DFT results

Co₃Ga (I4/mmm)
functional: LDA
magnetic moment per atom: 0.86 μB per atom